Calculated properties

gaseous HfF(OH)2, name: fluorodihydroxohafnium / ωB97X-D3(BJ) / zero-point vibrational energy (ZPVE): 0.717 eV / ω_min (harmonic): 46 1/cm / highest vibrational frequency in the harmonic approximation: 4030 1/cm
gaseous SMe⁻, singlet, anion of: methanethiyl radical / ωB97X-D3(BJ) / zero-point vibrational energy (ZPVE): 0.990 eV / ω_min (harmonic): 738 1/cm / highest vibrational frequency in the harmonic approximation: 3031 1/cm
gaseous SnMe3(CF3)⁺, doublet, cation of: trimethyl(trifluoromethyl)tin / ωB97X-D3(BJ) / zero-point vibrational energy (ZPVE): 3.328 eV
gaseous IrF, name: iridium monofluoride / ωB97X-D3(BJ) / zero-point vibrational energy (ZPVE): 0.038 eV / harm. freq.: 609 1/cm